K2PdBr4 (P4/mmm) was studied in LDA (remark: doubtful: it includes the strain energy of another functional's geometry), where its ΔH_f equals -1.37 eV/atom. As measured, it has a formation enthalpy of -908.8 kJ/mol, or -1.346 eV/atom.